{"compound": "monoclinic Cs2Ru2OF10", "space_group": "P2/c, No. 13", "method": "DFT-r2SCAN", "energy above the hull (EAH) [meV/atom]": 0.0, "energy of cohesion [eV atom⁻¹]": 4.04, "density [g/cm3]": 4.31}
{"compound": "triclinic PbFeBrCl4", "space_group": "P-1, No. 2", "method": "r2SCAN+U+rVV10", "effective electron mass along a direction 2° from [010] [m0]": 37}
{"compound": "hexagonal LaNi2B", "space_group": "P6222, No. 180", "method": "DFT-r2SCAN", "density of states at the Fermi level [per eV per atom]": 0.50}
{"compound": "monoclinic Ca2In7Sn2", "space_group": "C2/m, No. 12", "method": "DFT-r2SCAN", "second-order elastic constant C11 [GPa]": 59.4, "second-order elastic constant C12 [GPa]": 34.6, "second-order elastic constant C13 [GPa]": 31.1, "second-order elastic constant C22 [GPa]": 53.3, "second-order elastic constant C23 [GPa]": 38.2, "second-order elastic constant C33 [GPa]": 51.9}
{"compound": "Mg6IrAu5", "space_group": "Cmmm", "method": "DFT-r2SCAN", "mean atoms-in-molecules (AIM) charge on Mg [e]": 1.62, "mean atoms-in-molecules (AIM) charge on Ir [e]": -2.06, "mean atoms-in-molecules (AIM) charge on Au [e]": -1.53}
{"compound": "monoclinic K3Cu3Ta2Se8", "space_group": "C2/c, No. 15", "method": "r2SCAN+rVV10", "me* [m0]": 3.60}
{"compound": "triclinic C12H8FN3", "space_group": "P-1, No. 2", "method": "r2SCAN+rVV10", "carbon 2p occupation number per atom": 2.7, "centre of gravity of the occupied C 2p states with respect to the top of the valence band [eV]": -5.09, "hydrogen 1s occupation number per atom": 0.7, "centre of gravity of the occupied H 1s states with respect to the top of the valence band [eV]": -6.20, "nitrogen 2p occupation number per atom": 3.2, "centre of gravity of the occupied N 2p states with respect to the top of the valence band [eV]": -4.59}
{"compound": "monoclinic RbCrSbCl6", "space_group": "C2, No. 5", "method": "DFT-HSE06", "size of the largest magnetic moment inside any chromium atomic sphere [μ_B]": 3.45}